Simulation summary

compound; space group; system; functional; remark; result
Co(0001) (clean surface); -; adsorbed product of the step SiCl4 → SiCl3* + Cl*, adsorbate coverage of 1.19 per nm²; r2SCAN on r2SCAN+rVV10 geometries; the product may have lower forms; Φ (with adsorbate) 5.19 eV
amorphous InGaZnO4 with 6.9 OH per nm²; -; those unreacted O-H bonds that were held in place (3 per cell) around the step O-H* + MoO2Cl2 → O-MoO2Cl* + HCl, 1.2 nm² cell; finite-field PBEsol; "not checked against measurements; one small patch, and a learned potential made the glass; the product may have lower forms; each bond is taken as a local mode"; total infrared stretching intensity after the reaction step, polarised perpendicular to the surface 46 km/mol
cubic HfN; Fm-3m, No. 225; Ga at the N position, rich limits from the elemental reference phases or the onset of spontaneous vacancy formation, neglecting secondary compound phases; optB86b-vdW on r2SCAN geometries; not checked against measurements; "dissolution energy of Ga from bulk Ga (Hf-rich) 3.44 eV; dissolution energy of Ga from bulk Ga (N-rich) 5.09 eV"
splitting of adsorbed Ru(chd)(CO)3 into adsorbed Ru(CO)3 plus adsorbed chd on ruthenium (10-15); -; chd: 1,3-cyclohexadiene; optB88-vdW//rev-vdW-DF2; "the same calculation in rev-vdW-DF2 missed its lab check; the barrier may be far too high, as the path may not begin at the reactant's lowest pose; it probably has a faster way to split; DFT didn't follow the whole path"; activation barrier relative to the adsorbed reactant 1.21 eV
a-ZnSnO3; -; reaction Zn-O + H2O → Zn-OH + H-O of one molecule with one Zn-O bond, attack on Zn with 4 O ligands, at one bond of length 2 Å selected for a low TS, leaving O attached to 2 Zn and 1 Sn at 97° and 125° relative to the bond; PBE0-D3(BJ) on r2SCAN+rVV10 geometries; "the same calculation in r2SCAN+rVV10 missed its lab check on reaction energies; a learned potential made the glass; other bonds change too; the search is unsure in glasses with a metal; includes a lasting rearrangement of the glass"; ΔrE relative to the infinitely separated molecule and glass, negative if exoergic 0.14 eV
reaction Ti(CH3)2(Cp)* → Ti(CH3)2* + (Cp)* on Si-terminated TiSi(210) (axes b < c < a); -; -; optB88-vdW//rev-vdW-DF2; "the same calculation in rev-vdW-DF2 missed its lab check; DFT didn't follow the whole path"; activation barrier relative to the adsorbed reactant 1.20 eV
otherwise clean 2×1 surface of fully strained Si0.5Ge0.5(001) on Si, in-plane strain −2.0%; -; "reaction Si2H5* → SiH2* + SiH3* (decomposition of an adsorbed fragment; the group's SiH3 moves to a surface Si atom that is two bonds from its site, and its Si atom bonds to a surface Ge atom that is two bonds from its site) at the two atoms of one dimer (Si-Si2H5 and Si-H), A = 2.36 nm² per surface cell"; r2SCAN+rVV10; "one random arrangement of the alloy; the reference surface isn't in its lowest form"; ΔZPE of the activation barrier, relative to the path's initial state -0.08 eV
Ti3SiC2; P63/mmc; Li on Ti's site, the lowest of the inequivalent sites; r2SCAN; -; "net Bader charge of lithium 0.86 e; local magnetic moment on Li 0 Bohr magnetons; defect relaxation volume 1.1 Å3; shortest Li-C interatomic distance 2.11 Å; shortest Li-Si interatomic distance 2.73 Å"
hexagonal ZrB2; P6/mmm, No. 191; Os at the B position; optB86b-vdW on r2SCAN geometries; "not checked against measurements; may not be converged with the cell's size"; Os impurity formation energy, referenced to bulk Os and bulk B 6.47 eV
a shorted capacitor of wurtzite Al0.67Sc0.33N (0001) between Pt(111) electrodes; -; 8 cation planes thick, ordered alloy with zigzag chains of the rarer cation, fcc Pt strained to fit the film, single domain, with 1/3 O added for each outermost cation at its top interface, polarized away from the top interface, at the interface that the polarization points toward; r2SCAN+rVV10; "not checked against measurements; an interface reacted"; "interlayer spacing between the last cation layer of the film and the first electrode layer 2.41 Å; buckling Δz of the first electrode plane 0.10 Å; σ_Bader (electrode half next to the interface) -5.38 e/nm²; average Bader charge per N atom in the film's outermost N layer -2.18 e; z(outermost N) − z(outermost cations) in the film (z pointing outward) -0.47 Å"
Nb_Zr substitutional defect in amorphous Zr41Si11N48; -; mean of the per-site values; r2SCAN; "not checked against measurements; a learned potential made the glass"; ΔE_sub, reference: bulk Nb, bulk Zr 1.31 eV
H(ads) on RhAl(110) with Al/Rh termination and 8.9 O(ads) per nm² already present; -; in-plane cell area 1.01 nm²; rev-vdW-DF2; "the surface itself rearranges; may include a further rebuilding of the surface"; "shortest H–Rh bond length between adsorbate and surface 1.77 Å; shortest H–Al bond length between adsorbate and surface 1.89 Å"
alpha-Al2O3; R-3c, No. 167; H interstitial adjacent to Ga at the Al position, spin magnetic moments of 0 and 1 μB in charge states +1 and 0, respectively, metastable in charge state +1; HISS; "one charge is never the lowest (negative U); such values missed their lab check"; "E_abs for electron photoemission to the conduction band from q = 0 (vertical) 7.50 eV; vertical transition energy for radiative hole capture, initial charge state 0 1.94 eV"
H-covered Si(110) with one adatom bound to each topmost Si; -; "etch step (*Si)(*SiH)SiH2 + H(g) → (*Si)SiH3 + *SiH• (H• breaking the Si-Si chain bond; once the site has reacted with 1 H2), simulation cell of 1.25 nm²"; r2SCAN+rVV10; "this method missed its lab check on barriers; for an etchant aimed at that atom, though a free one may go elsewhere; no saddle was found; semilocal DFT tends to lower or remove radicals' barriers"; Ea from the start of the path 0.00 eV
α-cristobalite SiO2(101) with 4.9 single silanols per nm²; -; "band of the torsion of OH bonded to Si (mixed with the C-O stretch of O bonded to Al and C; the lower in wavenumber of 2 such; one mode per cell) at the reacting site after the step O-SiMe3* + AlMe2(OiPr) → O-AlMe(OiPr)* + SiMe4 (earlier: SiMe3(NMe2) binds at O-H and loses NMe2 as HNMe2), 1.6 nm² cell"; r2SCAN+rVV10; "not checked against measurements; the product may have lower forms"; infrared intensity per cell for polarization perpendicular to the surface 0.1 km/mol
alpha-quartz GeO2; -; Ag interstitial; r2SCAN; -; "QTAIM charge of the Ag atom with the defect in the +2 charge state 1.07 e; QTAIM charge of the Ag atom with the defect in the +1 charge state 0.66 e"